When LiErSe₂ [R3̄m] is calculated with DFT (r2SCAN) (remark: 4f moments left out), the net magnetization is 0.00 Bohr magnetons per atom.

When an InAl₄As₅(011) slab [C222₁] is calculated with r2SCAN+rVV10, the surface formation energy is 0.91 J/m^2.

When In₃Se₄ [R3̄m] (wavelength: 633, thickness: 10) is calculated with r2SCAN+rVV10, for the best-conducting or the mean polarisation (remark: above a zero of ε1 at 1.26 eV that is too damped to count), the ħω_p of the lowest plasmon (most conductive polarisation or polarisation average) is 15.49 eV.

We ran Boltzmann equation in PET-MAD, on a structure that the potential relaxed and DFT didn't on Ba₃GeTe₅ [Pnma] (temperature: 300) and found that its Tr(κL)/3 at 300 K (BTE, ML interatomic potential) is 0.25 W/(m K), its lattice thermal conductivity (LTC) along the highest-LTC direction, MLFF-based BTE, 300 K is 0.27 W/(m K), its κL along the lowest-κ direction at 300 K (MLIP, BTE) is 0.24 W/(m K), its max/min LTC anisotropy at 300 K (MLIP-BTE) is 1.14, its mean phonon thermal conductivity κph at 300 K for isotopically pure material (Boltzmann transport, machine-learned force field) is 0.26 W/(m K) and its avg. phonon linewidth/frequency (300 K, BTE, ML potential) is 7.45 %.

When Mg₆Pt₅H₇ [C2/m] is calculated with DFT (r2SCAN), the enthalpy of formation is -0.55 eV per atom.

When Ta₃BC₂ [Cmcm] is calculated with r2SCAN, from the Fermi surface, the average plasma frequency is 4.47 eV.

When Sc₆GeSe₅ [C2/m] is calculated with DFT (r2SCAN), the enthalpy of formation is -1.72 eV per atom.

We ran DFT (r2SCAN) on PaCuGe [P6₃/mmc] and found that its calculated bandgap is 0.00 eV.

We ran DFT (r2SCAN) on beryllium carbonate [P4₁22] and found that its enthalpy of formation is -2.06 eV per atom. In experiments on BeCO3 (phase not stated), the formation enthalpy is -234.6 kcal/mol (298 K).

When antimony trifluoride [Pm3̄m] is calculated with DFT (r2SCAN), the D_calc is 3.49 g/cc and the cohesion energy is 3.60 eV per atom. Experimentally, SbF3 (Ama2) has a density of 4.38 g/cm³ and a cohesive energy of 3.66 eV per atom (heats of formation).

We ran DFT (r2SCAN) on Sc₂Zr₃Sb₃ [P6₃/mcm] (remark: the magnetic order is undecided) and found that its highest magnetic moment on any atom is 0.33 μB, its saturation magnetisation μ_0M_s is 0.00 T, its absolute value of the spin polarization at EF is 0.00 % and its magnetic energy difference ΔE = E_other − EFM (lowest-energy other order) is -1.9 meV per magnetic atom.

When Gd₂Bi₂Ti₃O₁₂ [Pc] is calculated with r2SCAN+U, the calculated minimum direct band gap is 2.96 eV.

When KCoO₂ [I4̄2d] is calculated with r2SCAN+U+rVV10, the shear modulus is 30 GPa and the Young modulus is 78 GPa.

When osmium disilicide [P4/mmm] is calculated with DFT (r2SCAN), the shear modulus is 108 GPa and the Young modulus is 276 GPa.

When zirconium digermanide [Cmcm] is calculated with r2SCAN, from the Fermi surface, the average plasma frequency is 3.48 eV.

When anti-La2O3-type magnesium nitride is calculated with TASK, the TASK-calculated energy separation between the lowest direct gap and the fundamental gap is 0.00 eV.

We ran DFT (r2SCAN) on the (001) surface of MgZnSc6Ti8N16 [P222] and found that its surface formation energy is 1.36 J/m^2.

When NaSrP [P6̄2m] is calculated with r2SCAN+rVV10, the calculated bandgap is 1.76 eV.

We ran a learned potential, on a structure that the potential relaxed and DFT didn't on TmGeO [R3̄m] and found that its mean atomic volume of the structure optimised with a machine-learned potential and not with DFT is 16.92 A^3/atom, its MLIP formation energy (MLIP-relaxed structure, no DFT relaxation) is -2.329 eV per atom and its energy relative to competing phases from a machine-learning potential, on a geometry optimized with the potential but not with DFT is 70 meV per atom.

We ran DFT (r2SCAN) on a Sr₃Ca₂Ge₂N₆(112̄) slab [C2/m] and found that its surface formation energy is 0.86 J/m^2.

When Ir8ZnAl7 [Pm-3m] is calculated with DFT (r2SCAN), the D_calc is 13.89 g/cc, the energy above the convex hull of competing phases is -3 meV per atom, the cohesion energy is 6.20 eV per atom and the density of states at the Fermi energy is 0.10 per eV per atom.

When germanium monosulfide [P2₁/m] is calculated with optB86b-vdW, the net magnetization is 0.00 Bohr magnetons per atom.

When Bi₂O₂ICl [P4mm] is calculated with r2SCAN+rVV10, the shear modulus is 26 GPa and the Young modulus is 66 GPa.

We ran DFT (r2SCAN) on Ti₂WOs [Fm3̄m] and found that its D_calc is 12.90 g/cc, its energy above the convex hull of competing phases is 132 meV per atom, its cohesion energy is 6.68 eV per atom and its density of states at the Fermi energy is 0.88 per eV per atom.